With rVV10, we obtain for a two-dimensional (2D) nanosheet of WSeTe (space group No. 186) (2-layer-thick film) (remark: doubtful) an ionization potential of 4.17 eV.

Calculations on the (11-20) surface of SnPbSTe (space group No. 160) (4.4 Å slab) with PBE yield an ionization potential of 4.70 eV.

Calculations on the (100) surface of Ga2Al3P2As3 (space group Imm2) (8.0 Å film) with PBEsol yield an ionization potential of 5.30 eV.

With r2SCAN+D3(BJ), we obtain for a sheet of Sn2GeSe6 (space group C2/m) (1 layer) an ionization potential of 6.10 eV.

With r2SCAN, we obtain for the (001) surface of orthorhombic barium chloride (4.7 Å slab) an ionization potential of 8.13 eV.

With PBEsol+D3(BJ), we obtain for a two-dimensional (2D) nanosheet of 6H-cadmium(II) iodide (space group No. 156) (2-layer-thick film) an ionization potential of 6.14 eV.

With PBE+D3(BJ), we obtain for a two-dimensional (2D) nanosheet of cadmium titanium chloride CdTiCl6 (space group No. 5) (thickness 1 layer) an ionization potential of 7.79 eV.

Calculations on the (110) surface of chalcopyrite BeSnAs2 (space group No. 122) (7.9 Å slab) with PBEsol yield an ionization potential of 4.96 eV.